amorphous Si0.6Hf0.4O1.45N0.36 on monolayer WS2 / dielectric-dependent PBE0 (remark: a learned potential made the glass; this method failed its lab check) / calculated Eg,ins 6.303 eV
a-Sc0.5Si0.5O1.07N0.46/4H-SiC interface / dielectric-dependent PBE0 (remark: a learned potential made the glass) / calculated Eg,ins 5.624 eV
a-Ti0.6Sn0.4O2/GaN interface / dielectric-dependent PBE0 (remark: a learned potential made the glass) / calculated Eg,ins 4.674 eV
a-P0.6Mg0.4O1.63N0.18/4H-SiC interface / dielectric-dependent PBE0 (remark: a learned potential made the glass) / calculated Eg,ins 8.726 eV
a-Ta0.9Sr0.1O2.35/GaAs interface / dielectric-dependent PBE0 (remark: a learned potential made the glass; this method failed its lab check) / calculated Eg,ins 5.734 eV
a-SiZrO4/single-layer MoTe2 interface / dielectric-dependent PBE0 (remark: a learned potential made the glass; this method failed its lab check) / calculated Eg,ins 7.308 eV
a-La0.6Zr0.4O1.7/SiGe3 interface / dielectric-dependent PBE0 (remark: a learned potential made the glass; this method failed its lab check) / calculated Eg,ins 5.549 eV
a-La0.8Ti0.2O1.6/GaN interface / dielectric-dependent PBE0 (remark: a learned potential made the glass) / calculated Eg,ins 5.455 eV